Computed values

r2SCAN meta-GGA run on TaZrRa₂O₆ in Fm3̄m, no. 225 finished: density = 9.25 g/cm³, energy above competing phases = 23 meV/atom, cohesive energy = 6.65 eV/atom, states at Fermi level = 0.21 per eV per atom
r2SCAN meta-GGA run on Hf₄O₅ in I4/m, no. 87, (110)-oriented surface finished: work function = 3.71 eV
r2SCAN meta-GGA run on NiSm₄Li in F4̄3m, no. 216, (110)-oriented surface, without spin polarization finished: surface energy = 0.99 J/m2
HSE06 hybrid DFT run on calcium bromapatite (Ca₅P₃O₁₂Br) finished: calculated band gap = 6.10 eV
optB86b-vdW run on AgAu₇Se₈O₂₄ in P1̄, no. 2 finished: net moment = 0.00 μB/atom
r2SCAN meta-GGA run on CuSbSe in Imm2 finished: net moment = 0.00 μB/atom
r2SCAN meta-GGA run on MnIrTe in F-43m finished: density = 10.67 g/cm³, energy above competing phases = 154 meV/atom, cohesive energy = 4.47 eV/atom, states at Fermi level = 0.46 per eV per atom
r2SCAN meta-GGA run on ordered Sn₀.₅Ge₁.₅S₃ in P2₁, no. 4, (100)-oriented surface finished: ionization energy = 6.00 eV
DFT (PBEsol) run on Al₂₃O₇ in P3m1, no. 156 finished: net moment = 0.00 μB/atom
r2SCAN meta-GGA run on InAuS₂ in R3̄m, no. 166 finished: shear modulus = 16 GPa, Young's modulus = 44 GPa
r2SCAN, without spin-orbit coupling, over all directions run on MgZnAl2GeTe3 in Pc finished: mean electron mass = 0.37 m_e
r2SCAN meta-GGA run on AlCuCa₂As₂Se in P2/m, no. 10 finished: electronic permittivity by r2SCAN = 8.64
r2SCAN+U run on FeNdBaO₄ in Pnma, no. 62, (010)-oriented surface (remark: 4f levels left out) finished: ionization energy = 5.34 eV
r2SCAN+rVV10 run on Rb3Ga10Sb7 in I41md finished: calculated band gap = 0.59 eV
r2SCAN meta-GGA run on Fe₃MoB₄ in Pm, no. 6 finished: volume = 8.9 Å³/atom
r2SCAN meta-GGA run on Hg₂Ta₃C₂ in R3̄m, no. 166, (0001)-oriented surface finished: work function = 4.53 eV